crystal  system  method  IAO partial charge of Mo [e]  intrinsic atomic orbital charge on the maltolate ligand [e]  hydroxide ligand IAO charge [e]  mean IAO charge per oxido ligand [e]  q_IAO(most positive H) [e]
[MoO₃(C₆H₅O₃)(OH)]²⁻(aq)  distorted octahedral, singlet, ligand bound by 1 carbonyl O and 1 phenolic O; ligand, in any protonation state: maltolate  ωB97M-V/SMD//B3LYP-D4 with no outer waters  1.80  -0.62  -0.65  -0.84  0.364